Computed values

* HfO₂(001) (monoclinic, clean surface), surface Hf atom (bonded to 5 O, and to 2 O of the adsorbate; 0.8 Å below the adsorbate-free surface's top heavy atom) beside reacted Si(OEt)4 (split into C6H15O3Si (on Hf and O) and C2H5O (on Hf)), at a coverage of 0.95/nm²: r2SCAN ΔSCF on r2SCAN+rVV10 geometries (remark: its lab check passed, but had no case like this; the surface is metastable, as it has a lower form; its calibration, in a metal, may not carry over; other products may be lower; less sure for a transition metal in a compound) Hf 4f7/2 core ionization energy (relative to the vacuum level of the surface with no adsorbate, calibrated using one experimental peak) 22.31 eV